Calculated properties

GeS3Sn in P21/c, Fe substitutional on Ge (Fe_Ge)
functional: r2SCAN+rVV10 with HSE06 band edges
remark: further charges may be stable
emission width at 300 K (hole capture at charge -2): 0.31 eV

ClInS4Sb2 in C2/m, (20-1) facet, outermost layer half a plane of S, subsurface Sb2Cl, from the bulk band edges
functional: r2SCAN+rVV10
ionization energy: 5.9 eV

β-AsLiSe2, Se vacancy (V_Se), site 4a at 0.01 0.26 0.52
functional: hybrid DFT (HSE06)
remark: further charges may be stable
transition level above valence band (+2/+1): 0.59 eV
transition level below conduction band (+2/+1): 0.69 eV

CdIn4As4S in R3m, Sn on In's site, site 3a at 0 0 0.6
functional: DD-RSH-CAM
transition level above valence band (+1/0): 0.56 eV
transition level below conduction band (+1/0): 0.00 eV